Simulation summary

transition-state theory on HSE06-D3(BJ)//r2SCAN+rVV10 with a ωB97M-V cluster correction predicts that the etch step (*O)SiF3 + Cl2(g) → *OCl + SiClF3(g) (Cl2 breaking the last Si-O back bond; once the site has reacted with 3 HF) on α-quartz SiO2(0001) (bare, siloxane-bridged surface, no silanols) (computational cell spanning 1.44 nm² in the surface plane) (remark: r2SCAN+rVV10 missed its lab check on barriers; a lower path may exist) has a decadic logarithm of the barrier-crossing frequency per vacant site in s⁻¹ from the gas at 1 Torr and 25 °C of -52.3, a decadic logarithm of the barrier-crossing frequency per vacant site in s⁻¹ from the gas at 1 Torr and 250 °C of -29.0, a decadic logarithm of the barrier-crossing frequency per vacant site in s⁻¹ from the gas at 1 Torr and 600 °C of -16.5, a log10 of the rate constant in s⁻¹ for reaction from the adsorbed state at 25 °C of -46.3 and a log10 of the rate constant in s⁻¹ for reaction from the adsorbed state at 250 °C of -21.6.